Computed values

crystal	symmetry	system	functional	remark	formation energy [eV per atom]	expt.
TiNbC$_2$	P4/mmm, tetragonal	-	GGA-PBEsol	-	-0.81	-
CuGaW$_2$O$_8$	P2, monoclinic	-	GGA-PBEsol	-	-1.89	-
strontium titanium oxide (SrTiO$_3$)	Amm2, orthorhombic	-	GGA-PBE	-	-3.16	SrTiO3 (Pm-3m): formation enthalpy = -398.9 kcal/mol
Zr$_4$S$_3$Se$_5$	P3m1, trigonal	-	SevenNet-l3i5 (machine-learned potential)	doubtful: it includes the strain energy of another functional's geometry	-1.24	-
Fe$_5$Mn$_3$	Im$\bar{3}$m, cubic	-	DFT-LDA	doubtful: it includes the strain energy of another functional's geometry	0.15	-
InGaAsP	R3m	-	PET-OMAD-S (machine-learned potential)	-	-0.22	-
Sb$_2$TaOsO$_8$	I$\bar{4}$, tetragonal	-	r2SCAN meta-GGA	doubtful: it includes the strain energy of another functional's geometry	-1.55	-
GdY$_2$Zn$_4$Sn$_4$	Immm, orthorhombic	-	PBE+U	-	-0.40	-
cubic perovskite barium titanium oxide	-	starting symmetry: Pmmm	GGA-PBEsol	-	-3.22	BaTiO3 (tetragonal, P4mm): formation enthalpy = -1641 kJ/mol, or -3.402 eV/atom
TiVGeSi$_3$	C2, monoclinic	-	revTPSS	doubtful: it includes the strain energy of another functional's geometry	-0.59	-
AgSn2As2	R-3m	-	AM05	doubtful: it includes the strain energy of another functional's geometry	0.04	-
AlB2-type magnesium diboride	-	-	PET-OMat-S (machine-learned potential)	-	-0.12	formation enthalpy = -13.3 kcal/mol, or -0.192 eV/atom (298 K)